Formula	Symmetry	Case	Theory	Remark	Formation energy [eV per atom]	measured
CaLaRuNi	Amm2	-	r2SCAN	-	-0.10	-
Sr₃CaS₃O	P4/mmm	-	r2SCAN	-	-2.42	-
LuScS₂O₆ClF	Pm	-	r2SCAN	-	-2.45	-
RbCaH₂F	P4/mmm	-	r2SCAN+D3(BJ)	-	-1.60	-
Mg3BeP2N6	P1	-	PBEsol	-	-1.06	-
Cu₂GeS₂Se	Imm2	-	MACE-MPA-0 (machine-learned potential)	-	-0.32	-
NiGaSn	F4̄3m	-	PBEsol	-	-0.30	-
BaZn	Cmcm	-	r2SCAN	-	-0.18	-
Ba₂NiZnAs₂	P6̄m2	-	optB86b-vdW	doubtful: it includes the strain energy of another functional's geometry	-0.78	-
ZrPd₂Mg	P6₃/mmc	-	PET-OMAD-S (machine-learned potential)	-	-0.67	-
ScBiS₃	P2₁/m	-	r2SCAN	-	-1.31	-
alpha-AlF₃	R3̄c	-	LDA	-	-3.79	formation enthalpy -1505 kJ/mol (298 K)
Zr₂V₃Cr	R3̄m	-	MACE-MPA-0 (machine-learned potential)	doubtful: it relaxed to a cell whose proportions differ from the given one's by over 8%	0.01	-
Sc2LiCuO4	R-3m	1 + 1 superlattice	r2SCAN	-	-2.87	-
NaK₂AlF₆	Fm3̄m	-	HSE06	-	-3.33	-
Sc₆Se₃Te₂O	C2/m	-	PBEsol	-	-1.62	-
K₂PdS₃	C2/m	-	PBEsol	-	-0.65	-
BaCa₂P₂	P3̄m1	-	LDA	-	-1.18	-
ordered In₀.₅Ga₀.₂₅Al₀.₂₅N	P3m1	-	HSE06	-	-0.38	-
ordered InAl₀.₇₅Ga₀.₂₅O₃	P1̄	-	r2SCAN	-	-2.38	-
KLuO₂	P6₃/mmc	-	WC	doubtful: it includes the strain energy of another functional's geometry	-2.95	-
La₂Al₂S	R3̄m	-	PET-MAD-S 1.6 (machine-learned potential)	-	-1.29	-
Sb₃AsO₂S₄	Cm	-	HSE06+D3(BJ)	doubtful: it relaxed to a cell whose proportions differ from the given one's by over 8%	-0.53	-
Rh₅Al₃	Cmmm	-	HSE06	-	-0.96	-